DFT results

Formula & Space group & Theory & Compression modulus [GPa] \\
\hline
BeZnIBr3 & P1 & rVV10 & 12 \\
MgCd2HgSSe3 & Pm & SG4 & 52 \\
SrNb2Ir2 & I4/mmm & HSE & 145 \\
BaRaZrSnO6 & F-43m & PET-MAD-S 1.6 (machine-learned potential) & 145 \\
NbTiGe & I4/mmm & MACE-MPA-0 (machine-learned potential) & 168 \\
CuAuZnGeTe4 & I-4 & PET-MAD-S 1.6 (machine-learned potential) & 53 \\
Na2Ag3Br5 & C2/m & GGA-PBEsol & 37 \\
ordered InSe0.75S0.25 & R3m & DFT-LDA & 31 \\